First-principles data

| formula | symmetry | case | theory | remark | result |
|---|---|---|---|---|---|
| V7Cr | I4/mmm | Nb substituting for Cr, 1 in 4 | HSE06 | - | energy of substitution -0.61 eV |
| O6RuSr2Zn | C2/m, no. 12 | - | r²SCAN+D3(BJ) | - | DOS near E_F (about ±0.4 eV) 0.326 states/eV per atom; spin polarization near the Fermi level 96.26 %; highest spin moment of any atom 1.205 μB |
| La2NbO5 | I4/m, no. 87 | substitutional Ta on the Nb site, 1 in 4 | EV93 | - | calculated largest eigenvalue gap in the neighborhood of the Fermi level 1.870 eV; calculated energy gap between occupied and unoccupied states 1.870 eV |
| diindium tritelluride | R-3c, no. 167 | (0001)-oriented surface, 10.0 Å film | BLYP | doubtful: it includes the strain energy of another functional's geometry | surface energy per unit area -0.11 J/m² |
| Br5Cs2FRe | I4mm, no. 107 | (100)-oriented surface, 11.2 Å film | r²SCAN+D3(BJ) | not the ground state | total magnetic moment per atom 0.33 Bohr magnetons per atom |
| A15 Mo3Ge | Pm-3n | Sn substituting for Mo, 1 in 24 | LDA | doubtful: it includes the strain energy of another functional's geometry | energy of substitution 2.78 eV |
| BaIr4Si4 | I4/m | Al substituting for Si, 1 in 12 | r2SCAN | - | energy of substitution 0.06 eV |
| V3W2Mo3 | Immm | (100) surface, 6.1 Å film | r²SCAN+SOC | - | surface energy per unit area 3.53 J/m² |
| Ga5Al3N7P | Cm | Mn substituting for Al (site 2 of 3), 1 in 6 | r2SCAN | - | lattice parameter a 12.11 angstrom; b-axis length 3.191 angstrom; lattice parameter c 11.34 angstrom; average distance from the dopant site to its 4 nearest neighbors 2.090 angstrom; ΔV_atom/V_atom 0.843 % |
| Ir2VW | Imma, no. 74 | - | r2SCAN | doubtful: the cell and its end members may not have kept one structure | ΔE_mix vs. Cmmm VIr and Cmmm WIr 17.77 meV/atom |
| CHf2 | R-3m, no. 166 | (11-20)-oriented surface, 8.2 Å film | MVS | - | DOS near E_F (about ±0.2 eV) 0.634 states/eV per atom |
| Ti6GaC | R-3 | (11-20) surface, 11.6 Å film | HISS | - | work function 3.45 eV |